Calculated properties

Ag5Se2Cl in C2/m, +0.8% (001) biaxial strain
functional: HSE06
cell parameter a: 7.082 Å
length of lattice vector b: 7.224 Å
cell parameter along the c axis: 7.970 Å
density: 6.672 g/cc
average nearest-neighbor distance ⟨dNN⟩: 2.621 Å
shortest bond length from Ag to its first coordination sphere: 2.538 Å

Sn2Rh3CoSc2 in Fmmm
functional: r2SCAN
cell parameter a: 6.994 Å
length of lattice vector b: 8.512 Å
cell parameter along the c axis: 8.654 Å
density: 8.960 g/cc
average nearest-neighbor distance ⟨dNN⟩: 2.754 Å
shortest bond length from Rh to its first coordination sphere: 2.754 Å